aluminum-doped wurtzite ZnO (12.5% of the cation sites) with 6.25% compensating cation vacancies, cell relaxed to zero stress, single Zn39Al6O48 SQS, all units switched together via the layered hexagonal phase | r²SCAN+rVV10 | spontaneous polarization (half the charge switched along c) 83.4 μC/cm² | mean travel of the anions relative to the cations 1.193 Å | effective charge of an anion over its travel -1.99 e
w-GaN:Gd with Gd at 33.3% of cation sites, uniform switching path through layered-hexagonal, (0001) film, ε_biax = +3%, one quasirandom Ga32Gd16N48 cell | DFT-PBEsol | spontaneous polarization (half the charge switched along c) 92.5 μC/cm²